First-principles data

Compound; Space group; System; Method; Computed energy of the lowest unoccupied state relative to the highest occupied state [eV]
Pb₂MgS₂Se; I4/mmm; Sb_Se center, 1 in 5; DD-RSH-CAM; 0.000